Computed values

formula & symmetry & case & theory & remark & result \\
\hline
SrCuTeO6 & P312 & neutral O interstitial, 27-atom cell & r²SCAN & - & density of states within about 0.4 eV of the Fermi level 0.193 states/eV per atom; spin polarisation near the Fermi level 54.35 %; net spin moment of the cell 2.996 μB; largest spin moment on one atom 1.000 μB \\
Sr2MgIn2 & P4/mbm & - & SOGGA & - & density of states within about 0.4 eV of the Fermi level 0.836 states/eV per atom \\
AuInSb & P3m1, no. 156 & neutral vacant Au site (Va$_{\mathrm{Au}}$), cell size N$_{atoms}$ = 27 & optB86b-vdW & - & density of states within about 0.4 eV of the Fermi level 0.507 states/eV per atom \\
ScS & P6$_{3}$/mmc, no. 194 & W-for-Sc substitution (W$_{\mathrm{Sc}}$), on 1 of 18 sublattice sites & HSE & - & density of states within about 0.4 eV of the Fermi level 0.400 states/eV per atom \\
HfSTe & P$\bar{3}$m1, no. 164 & - & r2SCAN-L & doubtful & density of states within about 0.4 eV of the Fermi level 0.252 states/eV per atom \\
ZrTaIr$_{6}$ & P4/mmm, no. 123 & neutral Zr-on-Ir antisite defect (Zr$_{\mathrm{Ir}}$) (site 1 of 2), cell size N$_{atoms}$ = 32 & HSE & - & density of states within about 0.4 eV of the Fermi level 0.337 states/eV per atom \\
BeCuSeTe & Cc, no. 9 & - & HSE & - & density of states within about 0.4 eV of the Fermi level 0.435 states/eV per atom \\
FeCoNiAl & F-43m & Ir substituting for Co, 1 in 8 & DFT-LDA & - & density of states within about 0.4 eV of the Fermi level 1.044 states/eV per atom; spin polarisation near the Fermi level -57.14 %; net spin moment of the cell 31.29 μB; largest spin moment on one atom 2.556 μB \\
Sr8Pt4Cu12PbAs15 & I-4m2 & - & r²SCAN & - & density of states within about 0.4 eV of the Fermi level 0.365 states/eV per atom \\
FeNi2InC & P4/mmm & neutral C vacancy, 30-atom cell & r²SCAN & not the ground state & density of states within about 0.4 eV of the Fermi level 0.595 states/eV per atom; spin polarisation near the Fermi level -17.15 %; net spin moment of the cell 12.19 μB; largest spin moment on one atom 2.494 μB \\
Nb7Pt & R-3m & neutral Nb vacancy (site 2 of 3), 32-atom cell & GGA-PBEsol & - & density of states within about 0.4 eV of the Fermi level 0.877 states/eV per atom \\
SrLaIr & P3m1, no. 156 & - & vdW-DF-cx & - & density of states within about 0.4 eV of the Fermi level 0.490 states/eV per atom \\
La$_{2}$Zn$_{3}$Ge & Pmm2, no. 25 & Cd-for-Zn substitution (Cd$_{\mathrm{Zn}}$) (next to 2 Ge and 1 Zn), on 1 of 12 sublattice sites & r²SCAN & - & density of states within about 0.4 eV of the Fermi level 0.759 states/eV per atom \\
Cr$_{2}$InSe$_{4}$ & I4$_{1}$/amd, no. 141 & - & HISS & - & density of states within about 0.4 eV of the Fermi level 0.180 states/eV per atom; spin polarisation near the Fermi level 96.41 %; largest spin moment on one atom 3.535 μB \\
YCu4Ga8 & C2/m & neutral Ga vacancy (site 3 of 4), 26-atom cell & DFT-LDA & - & density of states within about 0.4 eV of the Fermi level 0.301 states/eV per atom \\
HfTiNb$_{6}$ & Cmmm, no. 65 & W-for-Nb substitution (W$_{\mathrm{Nb}}$) (next to 2 Hf, 10 Nb and 2 Ti), on 1 of 24 sublattice sites & HSE & - & density of states within about 0.4 eV of the Fermi level 1.197 states/eV per atom \\